Task: estimate the HSE06 result for NiIr₂ [P3̄m1, trigonal] (remark: doubtful: it includes the strain energy of another functional's geometry).
Answer: formation energy from the elements 0.05 eV atom⁻¹